[r2SCAN+rVV10] Bi3PtO7 (C2221): E_form = -1.1 eV per atom